Simulation summary

compound  symmetry  theory  bulk modulus [GPa]
Cs2In2As2O  C2/m  r²SCAN+rVV10  31
Mg2TeO5  C2/c  r2SCAN  140